Computed values

C20H14MnS10 in P-1 | DFT-HSE06 | maximum spin magnetic moment on a single atom 3.817 Bohr magnetons
Sn2InAu9 in P-6m2 | optB88-vdW | average DOS within approximately ±0.4 eV of the Fermi level 0.340 states/eV per atom